With optB88-vdW//rev-vdW-DF2, we obtain for the reaction AlH(CH3)2* → Al(CH3)2* + H* on Al-terminated θ-CuAl2(001) precovered with 2.2 hfac per nm² (1.83 nm² cell, hfac: hexafluoroacetylacetonate) (remark: the same calculation in rev-vdW-DF2 missed its lab check on clean surfaces' barriers; the layer rearranges into a lower form than its reference; the layer has a lower arrangement that the search missed; counts from the reactant's rearranged layer; the search may have missed a lower arrangement of the layer) an activation barrier relative to the adsorbed reactant of 0.59 eV and a reverse barrier referenced to the products adsorbed separately of 0.30 eV.
Calculations on the surface reaction Mo(C₆H₆)(CO)₃* → Mo(cyclo[CCHCHCHCHCH])(CO)₃* + H* on Mo(110) with a preadsorbed NH coverage of 9.1 per nm² (1.75 nm² surface supercell) with RPBE//rev-vdW-DF2 (remark: the layer rearranges into a lower form than its reference; the barrier may be too high, as the path starts above the reactants' lowest state; counts from the reactant's rearranged layer; the top may be too high, as its layer is in a higher form than the reactant's) yield an activation barrier relative to the adsorbed reactant of 1.63 eV.
Calculations on the reaction H2* → 2 H* on Ru(0001) precovered with 6.9 Cl per nm² (1.02 nm² cell) with rev-vdW-DF2 (remark: this method missed its lab check on clean surfaces' barriers) yield an activation barrier relative to the adsorbed reactant of 0.10 eV and a reverse barrier referenced to the products adsorbed separately of 0.63 eV.
Calculations on the reaction Ru(acac)2(CO)2* → Ru(acac)2(CO)* + CO* on Al-terminated RuAl(100) precovered with 11.2 H per nm² (1.61 nm² cell, acac: acetylacetonate) with rev-vdW-DF2 (remark: this method missed its lab check on clean surfaces' barriers) yield an activation barrier relative to the adsorbed reactant of 1.05 eV.
With rev-vdW-DF2, we obtain for the reaction H2O2* → OOH* + H* on Ir(111) precovered with 3.1 acac per nm² (1.61 nm² cell, acac: acetylacetonate) (remark: this method missed its lab check on clean surfaces' barriers; the layer has a lower arrangement that the search missed; the search may have missed a lower arrangement of the layer) an activation barrier relative to the adsorbed reactant of 0.49 eV.
With rev-vdW-DF2, we obtain for the reaction CCHCHCHC* → CCHCHCC* + H* on Si-terminated Mo5Si3(110) (remark: this method missed its lab check; the barrier may be too low, as DFT didn't follow the whole path; a much lower path may exist) an activation barrier relative to the adsorbed reactant of 1.50 eV.
Calculations on Rh(Me-amd)(CO)₂* → Rh(CH₃NC(CH₃)NCH₂)(CO)₂* + H* over Rh(111) at 11.4 preadsorbed Al per nm² (1.57 nm² cell, Me-amd: N,N'-dimethylacetamidinate) with optB88-vdW//rev-vdW-DF2 (remark: the same calculation in rev-vdW-DF2 missed its lab check on clean surfaces' barriers; the surface itself rearranges; the layer rearranges into a higher form than its reference, and a lower one may exist; an adsorbed state may be short-lived; it may split as it lands; the layer has a lower arrangement that the search missed; the search may have missed a lower arrangement of the layer) yield an activation barrier relative to the adsorbed reactant of 0.87 eV.
With RPBE//rev-vdW-DF2, we obtain for the elementary step SiHF* + * → SiH* + F* on Pt(111) (remark: the saddle has no imaginary mode on a rigid slab) an activation barrier relative to the adsorbed reactant of 1.92 eV.
With r2SCAN+rVV10//rev-vdW-DF2, we obtain for the fragmentation of adsorbed SiH₃N(CH₃)₂ into adsorbed SiH₂N(CH₃)₂ and one hydrogen adatom on the Si-terminated (111) face of C54 TiSi₂ precovered with iodine at an areal density of 5.9 atoms/nm² (1.36 nm² surface supercell) (remark: the same calculation in rev-vdW-DF2 missed its lab check on clean surfaces' barriers; an adsorbed state may be short-lived; the layer has a lower arrangement that the search missed; the saddle has no imaginary mode on a rigid slab; the surface itself rearranges) an activation barrier relative to the adsorbed reactant of 0.77 eV.
Calculations on the elementary step Si(CH₃)₂(N(C(CH₃)(NCH₃))(CH₃))* → Si(CH₃)(N(C(CH₃)(NCH₃))(CH₃))* + CH₃* on a Co(0001) slab with rev-vdW-DF2 (remark: this method missed its lab check) yield an activation barrier relative to the adsorbed reactant of 0.66 eV.
With optB88-vdW//rev-vdW-DF2, we obtain for Al(CH₃CH(CH₂)CH₃)2Cl* → Al(CH₃CH(CH₂)CH₃)2* + Cl* on the Al-terminated Ni₂Al₃(101̄1) surface (remark: the same calculation in rev-vdW-DF2 missed its lab check) an activation barrier relative to the adsorbed reactant of 0.33 eV and an ETS − E(gas-phase reactant) of -1.79 eV.
Calculations on the splitting of adsorbed SiH₂F₂ into adsorbed SiHF₂ and one hydrogen adatom on the silicon-terminated (210) face of HfSi (axis lengths b < c < a) with rev-vdW-DF2 (remark: this method missed its lab check; the top lies below the separated reactants or products) yield an activation barrier relative to the adsorbed reactant of 0.28 eV and an ETS − E(gas-phase reactant) of -1.07 eV.
Calculations on Al–ligand bond cleavage in adsorbed Al(N(CH₃)₂)3Cl yielding surface-bound Al(N(CH₃)₂)2Cl and N(CH₃)₂ fragments on Al-terminated NiAl(100) with RPBE//rev-vdW-DF2 yield an activation barrier relative to the adsorbed reactant of 0.70 eV.
Calculations on the reaction TaCp2N* → TaCp2* + N* on N-terminated ε-TaN(10-11) with rev-vdW-DF2 (remark: this method missed its lab check; an adsorbate's ring lies on the surface, and has nearly left its metal; the saddle has no imaginary mode on a rigid slab; the barrier may be far too high, as the path may not begin at the reactant's lowest pose) yield an activation barrier relative to the adsorbed reactant of 1.48 eV.
Calculations on the reaction Al(N(CH3)2)3Br* → Al(N(CH3)2)3* + Br* on Al-terminated D023-ZrAl3(110) with r2SCAN+rVV10//rev-vdW-DF2 (remark: the same calculation in rev-vdW-DF2 missed its lab check) yield an activation barrier relative to the adsorbed reactant of 0.68 eV.
With rev-vdW-DF2, we obtain for the dissociation of adsorbed Hf(NH₂)F₄ into adsorbed Hf(NH)F₄ and H on the Hf/N-terminated HfN(100) surface (remark: this method missed its lab check) an activation barrier relative to the adsorbed reactant of 1.27 eV.
Calculations on the dissociation step Al(CH₃)₂Cl(a) → Al(CH₃)Cl(a) + CH₃(a) on the Al-terminated Al₃Ti(110) slab with extra Al preadsorbed at an areal density of 17.1 nm⁻² (1.4 nm² surface supercell) with optB88-vdW//rev-vdW-DF2 (remark: the same calculation in rev-vdW-DF2 missed its lab check on clean surfaces' barriers; the barrier may be too high, as the path starts above the reactants' lowest state) yield an activation barrier relative to the adsorbed reactant of 0.46 eV and an ETS − E(gas-phase reactant) of -0.58 eV.